{"formula": "charge-compensated Ba-doped tetragonal ZrO2 (P42/nmc) with Ba on 3.12% of cation sites and vacancies on 1.56% of O sites", "case": "coherent with the (111) plane of the polar phase at -3% biaxial strain, in its own most stable orientation, one SQS supercell (Zr31BaO63)", "xc": "r2SCAN+rVV10", "remark": "not checked against measurements; the tetragonal cell is distorted, and is tetragonal only on average", "pseudocubic lattice parameter, shortest axis [angstrom]": 5.130, "length of the middle pseudocubic axis [angstrom]": 5.136, "largest pseudocubic lattice parameter [angstrom]": 5.283}
{"formula": "polar orthorhombic (Pca21) HfO2", "case": "epitaxial constraint: polar phase (001), biaxial strain -2%, orientation chosen by lowest energy for this phase", "xc": "r²SCAN", "remark": "not checked against measurements", "pseudocubic lattice parameter, shortest axis [angstrom]": 4.929, "length of the middle pseudocubic axis [angstrom]": 5.142, "largest pseudocubic lattice parameter [angstrom]": 5.263}